| Crystal | Symmetry | Case | Method | Remark | Minimum Pt–La interatomic distance in charge state -2 [Å] |
|---|---|---|---|---|---|
| cubic La2O3 | Ia-3 | interstitial Pt | DFT-HSE06 | the guest may have taken a host atom's site | 2.66 |